First-principles data

Formula  Symmetry  System  measured  Theory  Remark  Result
orthorhombic WFeCo₂P₂  Pmn2₁, orthorhombic  (100) slab, slab thickness = 3.6 Å  -  PBEsol  -  mean nearest-neighbour distance 2.276 Å; distance between the top and bottom atomic planes of the slab 2.282 Å; shortest nearest-neighbor distance 2.188 Å
magnesium oxide  -  slab cut parallel to the (001) plane, roughly 8 Å in thickness, outermost Mg sites occupied by Zn  -  LDA+U  -  ionization potential (IP) 5.29 eV
monoclinic Zn₂GeSiN₄  Pc, monoclinic  neutral V_Si, 32-atom supercell  -  mBJ  -  computed energy gap between occupied and unoccupied states 1.740 eV
monoclinic Sn₄SiGe₃  Pm, monoclinic  -  -  PBE  -  density of electronic states g(E) within roughly 0.4 eV on either side of the Fermi level 0.042 states/eV per atom
rhombohedral BaAg₂Ga  R3̄m, rhombohedral  (112̄0) slab, slab thickness = 4.6 Å  -  PBEsol  -  density of electronic states g(E) within roughly 0.2 eV on either side of the Fermi level 0.819 states/eV per atom
monoclinic In₅GaSe₆  Cm, monoclinic  -  -  rVV10  -  formation energy per atom -0.49 eV per atom
hexagonal WVS₄  P6̄m2, hexagonal  -  -  r²SCAN+rVV10  -  formation energy per atom -1.06 eV per atom
tetragonal PdAu₂  I4/mmm, tetragonal  (001) slab, slab thickness = 5.9 Å  -  PBEsol  doubtful  density of electronic states g(E) within roughly 0.2 eV on either side of the Fermi level 0.451 states/eV per atom
trigonal MoVSTe₃  P3m1, trigonal  neutral Mo_V, 24-atom supercell  -  LDA  -  density of electronic states g(E) within roughly 0.4 eV on either side of the Fermi level 0.427 states/eV per atom; net spin magnetization integrated over the cell 0.000 μ_B; largest local magnetic moment (spin contribution) 0.000 μ_B
monoclinic PdNb₂O₃S₃  Cm, monoclinic  2D form, thickness of 2 layers  -  PBE+D3(BJ)  doubtful  workfunction 5.43 eV
monoclinic Al₂AsSb  Cm, monoclinic  neutral V_Sb (site 1 of 2), 32-atom supercell  -  r²SCAN  -  net spin magnetization integrated over the cell 1 μ_B; largest local magnetic moment (spin contribution) 0.128 μ_B
rhombohedral Zn₂SnSiO₆  R3, rhombohedral  In_Zn (3-fold site), 1 out of 8  -  r²SCAN  -  cell length a 5.109 Å; lattice parameter c 13.85 Å; average of the 3 shortest interatomic distances from the doping site 2.102 Å; volumetric strain based on volume per atom 2.982 %
orthorhombic MgZnO₂  Pmn2₁, orthorhombic  (100) slab, slab thickness = 8.3 Å  -  PBE0@PBE  -  electron affinity (EA) 3.02 eV
monoclinic hafnium titanate  P2₁/m, monoclinic  neutral Ti_Hf, 24-atom supercell  HfTiO4 (orthorhombic, Pbcn): optical gap = 3.42 eV (nanostructure, nanocrystalline sputtered film, allowed indirect transition, optical transmission)  PBE  -  computed largest Eg near the Fermi energy 2.980 eV; computed energy gap between occupied and unoccupied states 2.980 eV
trigonal Sn₂GeSi  P3m1, trigonal  Sb_Si (next to 4 Sn), 1 out of 8  -  LDA  -  ΔE_sub 0.33 eV
orthorhombic In₂O₂ClBr  Pmm2, orthorhombic  2D form, 1-layer  -  PBE+D3(BJ)  -  mean nearest-neighbour distance 2.304 Å; thickness between the outermost atoms 5.813 Å; cell length a 3.601 Å; unit-cell parameter b 4.088 Å
rhombohedral cadmium tin phosphide  R3m, rhombohedral  (112̄0) slab, slab thickness = 4.2 Å  CdSnP2 (chalcopyrite, I-42d): electron affinity = 4.41 eV  PBE  -  electron affinity (EA) 4.17 eV
zinc-blende AlAs  F-43m  (110) surface, 14.2 Å film  AlAs (zincblende, F-43m): electron affinity = 3.5 eV (298 K)  PBE  -  electron affinity (EA) 4.44 eV
monoclinic Ir₃Te₅Se  Cm, monoclinic  -  -  PET-OMat-S (machine-learned potential)  -  formation energy per atom -0.29 eV per atom
In2Al3P4As  R3m  (11-20) surface, 8.0 Å film  -  PBEsol  -  ionization potential (IP) 5.51 eV
cubic Al₃BP₄  P4̄3m, cubic  -  -  PBE  -  computed energy gap 1.06 eV
TiW3Al2C2  P3m1  (11-20) surface, 6.0 Å film  -  PBEsol  -  workfunction 4.04 eV
HgTiN2  P3m1  (11-20) surface, 3.4 Å film  -  LDA  -  electron affinity (EA) 3.18 eV
GaAl3O6  Cm  N substituting for O (site 1 of 6), 1 in 18  -  PBE0@PBE  -  computed energy gap between occupied and unoccupied states 3.910 eV; net spin magnetization integrated over the cell 1 μ_B; largest local magnetic moment (spin contribution) 0.289 μ_B